First-principles data

r2SCAN run on monoclinic Fe1 Ge2 Sc1 Ta1 (space group C2/m, monoclinic) finished: formation energy = -0.38 eV per atom
BLYP run on hexagonal Bi1 Ca1 Cu1 (space group P6₃mc, hexagonal) (remark: doubtful: it includes the strain energy of another functional's geometry) finished: energy relative to the P63/mmc structure = 6.91 meV/atom
PBEsol run on Pd2Te (space group P63/mmc) finished: density of states within about 0.2 eV of the Fermi level = 0.571 states/eV per atom
PBEsol run on orthorhombic Ag1 Au3 Bi2 In2 (space group Pmmm, orthorhombic) finished: density of states within about 0.4 eV of the Fermi level = 0.404 states/eV per atom
r2SCAN run on trigonal Co1 O6 P2 (space group P-31m, trigonal) (remark: not the ground state) finished: bulk modulus = 207 GPa
r2SCAN run on tetragonal Ag1 Cu1 In6 Pd8 (space group I4/mmm, tetragonal) finished: formation energy = -0.46 eV per atom
LDA run on MgLaNi2Ga2 (space group P-3m1), +1.6% biaxial strain in the (0001) plane finished: volume = 17.4 Å³ per atom
r2SCAN+D3(BJ)-ATM run on C18H8N4O2 (space group C2/m), -2% uniaxial strain along [100] (remark: doubtful) finished: mean electron effective mass = 2.55 electron masses